Calculated properties

crystal, symmetry, system, functional, calculated band-gap energy [eV]
gamma-TiH, P42/mmc, -1.2% biaxial strain in the (001) plane, WC, 0.00
orthorhombic NbP2Ta, Imm2, "+1% equibiaxial strain in (010), other strain components zero", PBEsol, 0.00
trigonal Mg4Se3Te, P3m1, uniaxial strain ε = +0.8% along [1-100], HSE06@PBE, 2.44
rhombohedral IPZn2, R-3m, -, PBEsol, 0.00